{"formula": "monoclinic NiPtCo2", "sg": "C2/m", "case": "+3.6% biaxial strain in the (001) plane, other dimensions held", "xc": "DFT-PBEsol", "mean density of states in a window of roughly ±0.2 eV centred on E_F [states/eV per atom]": 1.198, "average Fermi velocity [10⁵ m/s]": 2.820, "spin polarization ratio near the Fermi energy [%]": -69.52, "max. atomic spin moment m_s [μB]": 1.830, "mean in-plane normal stress in the tension-positive convention [GPa]": 16.13}
{"formula": "hexagonal Co6WTa", "sg": "P-6m2", "xc": "DFT-PBE", "mean density of states in a window of roughly ±0.2 eV centred on E_F [states/eV per atom]": 0.947}
{"formula": "Ba3C", "sg": "P63/mcm", "case": "-0.5% biaxial strain in the (0001) plane", "xc": "DFT-PBE", "mean density of states in a window of roughly ±0.2 eV centred on E_F [states/eV per atom]": 0.933}
{"formula": "orthorhombic ordered Ti0.75Hf0.25Si", "sg": "Pmmm", "case": "on the lattice of Ti3VSi4", "xc": "TPSS", "mean density of states in a window of roughly ±0.2 eV centred on E_F [states/eV per atom]": 0.529}
{"formula": "TiVCo2", "sg": "Pmm2", "case": "+2.4% biaxial strain in the (001) plane", "xc": "revPBE", "mean density of states in a window of roughly ±0.2 eV centred on E_F [states/eV per atom]": 1.445, "average Fermi velocity [10⁵ m/s]": 2.221}
{"formula": "rock-salt ZrC", "sg": "Fm-3m", "xc": "DFT-PBEsol", "mean density of states in a window of roughly ±0.2 eV centred on E_F [states/eV per atom]": 0.156, "average Fermi velocity [10⁵ m/s]": 5.571}
{"formula": "tetragonal Co2RuTa", "sg": "P4/mmm", "xc": "DFT (LDA)", "mean density of states in a window of roughly ±0.2 eV centred on E_F [states/eV per atom]": 1.003, "average Fermi velocity [10⁵ m/s]": 3.369}
{"formula": "cubic Pd", "sg": "Fm-3m", "experiment": "shear modulus = 50 GPa (fcc, 293 K), Young's modulus = 117 GPa (cold worked), C11 = 227.1 GPa (single crystal, 300 K), C12 = 176.1 GPa (fcc, 0 K)", "xc": "PW91", "mean density of states in a window of roughly ±0.2 eV centred on E_F [states/eV per atom]": 2.228, "average Fermi velocity [10⁵ m/s]": 2.750, "Voigt–Reuss–Hill shear modulus [GPa]": 41.88, "Hill-averaged Young's modulus [GPa]": 116.0, "second-order elastic constant C11 [GPa]": 199.9, "second-order elastic constant C12 [GPa]": 152.9}
{"formula": "trigonal ReSnS3Te", "sg": "P3m1", "xc": "vdW-DF2", "mean density of states in a window of roughly ±0.2 eV centred on E_F [states/eV per atom]": 0.531}
{"formula": "orthorhombic SnMgAs2", "sg": "Ima2", "xc": "DFT-PBE", "mean density of states in a window of roughly ±0.2 eV centred on E_F [states/eV per atom]": 0.446}
{"formula": "rhombohedral FeCoLuO4", "sg": "R3m", "xc": "DFT-PBE", "remark": "doubtful", "mean density of states in a window of roughly ±0.2 eV centred on E_F [states/eV per atom]": 0.521, "spin polarization ratio near the Fermi energy [%]": -51.91}
{"formula": "Mg6CuSn", "sg": "Amm2", "case": "+1% biaxial strain in the (001) plane", "xc": "DFT-PBE", "mean density of states in a window of roughly ±0.2 eV centred on E_F [states/eV per atom]": 0.403, "mean in-plane normal stress in the tension-positive convention [GPa]": 0.665}
{"formula": "tetragonal Ni2KSe2", "sg": "I4/mmm", "case": "+1.6% biaxial strain in the (001) plane", "xc": "LAK", "mean density of states in a window of roughly ±0.2 eV centred on E_F [states/eV per atom]": 1.038}
{"formula": "Si2Bi2O", "sg": "I4/mmm", "case": "at 2 GPa", "xc": "PBE+D3(BJ)", "mean density of states in a window of roughly ±0.2 eV centred on E_F [states/eV per atom]": 0.363}
{"formula": "TaNbCN", "sg": "P-6m2", "xc": "DFT-PBE", "mean density of states in a window of roughly ±0.2 eV centred on E_F [states/eV per atom]": 0.490}
{"formula": "orthorhombic ordered Hf0.5Ti0.5GeSi", "sg": "F222", "xc": "DFT-PBE", "mean density of states in a window of roughly ±0.2 eV centred on E_F [states/eV per atom]": 0.360}
{"formula": "WC-type VN", "case": "+3% uniaxial strain along [1-100], other dimensions held", "xc": "WC", "mean density of states in a window of roughly ±0.2 eV centred on E_F [states/eV per atom]": 0.161}
{"formula": "rhombohedral Sn2Au3Co3", "sg": "R3m", "case": "at 2 GPa", "xc": "DFT (LDA)", "mean density of states in a window of roughly ±0.2 eV centred on E_F [states/eV per atom]": 0.986, "spin polarization ratio near the Fermi energy [%]": -48.46, "max. atomic spin moment m_s [μB]": 1.399}
{"formula": "D023 Al3Zr", "sg": "I4/mmm", "case": "+2% biaxial strain in the (001) plane", "xc": "DFT (LDA)", "mean density of states in a window of roughly ±0.2 eV centred on E_F [states/eV per atom]": 0.290}
{"formula": "orthorhombic Mg3AsBi", "sg": "Cmme", "case": "at 1 GPa", "xc": "DFT-PBE", "mean density of states in a window of roughly ±0.2 eV centred on E_F [states/eV per atom]": 0.263}
{"formula": "cubic Fe3TiN", "sg": "Pm-3m", "xc": "DFT-PBEsol", "mean density of states in a window of roughly ±0.2 eV centred on E_F [states/eV per atom]": 0.792, "spin polarization ratio near the Fermi energy [%]": 31.95, "max. atomic spin moment m_s [μB]": 0.563}
{"formula": "orthorhombic W3TiN2", "sg": "Imm2", "xc": "DFT-r2SCAN", "mean density of states in a window of roughly ±0.2 eV centred on E_F [states/eV per atom]": 0.334}
{"formula": "tetragonal Mo6TaTi", "sg": "P4/mmm", "case": "at 1.5 GPa", "xc": "DFT (LDA)", "mean density of states in a window of roughly ±0.2 eV centred on E_F [states/eV per atom]": 0.581}
{"formula": "tetragonal NbZrPb2O6", "sg": "P4/mmm", "case": "+3% uniaxial strain along [110], other dimensions held", "xc": "DFT-PBE", "mean density of states in a window of roughly ±0.2 eV centred on E_F [states/eV per atom]": 0.337}
{"formula": "fluorite-type TiH2", "xc": "DFT-PBE", "mean density of states in a window of roughly ±0.2 eV centred on E_F [states/eV per atom]": 0.584, "average Fermi velocity [10⁵ m/s]": 1.896, "orientationally averaged unscreened plasma frequency [eV]": 2.856, "mean ρ_0 × λ over crystal directions [10⁻¹⁶ Ω m²]": 10.94}
{"formula": "cubic ScZr3N", "sg": "Pm-3m", "case": "at 1.5 GPa", "xc": "DFT-PBE", "mean density of states in a window of roughly ±0.2 eV centred on E_F [states/eV per atom]": 0.890}
{"formula": "NbSTe", "sg": "P-6m2", "xc": "optB88-vdW", "mean density of states in a window of roughly ±0.2 eV centred on E_F [states/eV per atom]": 1.115}
{"formula": "orthorhombic TiVHf2N4", "sg": "Cmmm", "xc": "DFT-PBEsol", "mean density of states in a window of roughly ±0.2 eV centred on E_F [states/eV per atom]": 0.406, "spin polarization ratio near the Fermi energy [%]": -4.15, "max. atomic spin moment m_s [μB]": 1.141}
{"formula": "FeCoMn2", "sg": "F-43m", "case": "-1% biaxial strain in the (111) plane", "xc": "DFT-PBE", "mean density of states in a window of roughly ±0.2 eV centred on E_F [states/eV per atom]": 1.040, "average Fermi velocity [10⁵ m/s]": 1.851, "spin polarization ratio near the Fermi energy [%]": 65.13, "max. atomic spin moment m_s [μB]": 2.549, "E_strained − E_unstrained [meV per atom]": 3.066, "mean in-plane normal stress in the tension-positive convention [GPa]": -4.287}
{"formula": "β-Sn", "sg": "I41/amd", "case": "+1% biaxial strain in the (110) plane", "xc": "vdW-DF-cx", "mean density of states in a window of roughly ±0.2 eV centred on E_F [states/eV per atom]": 0.483, "average Fermi velocity [10⁵ m/s]": 12.58}
{"formula": "SnTaS4", "case": "isolated sheet, on the lattice of TaSnSe4", "xc": "DFT-PBE", "mean density of states in a window of roughly ±0.2 eV centred on E_F [states/eV per atom]": 0.398}
{"formula": "AuCu3-type Pd3La", "xc": "revPBE", "remark": "doubtful", "mean density of states in a window of roughly ±0.2 eV centred on E_F [states/eV per atom]": 0.260}